| formula | symmetry | theory | remark | energy of mixing from HgZnSTe and HgZnSeTe in the R3m structure [meV/atom] |
|---|---|---|---|---|
| monoclinic Hg2Zn2SeSTe2 | Pm, no. 6 | HSE06 | doubtful: it includes the strain energy of another functional's geometry | 0.207 |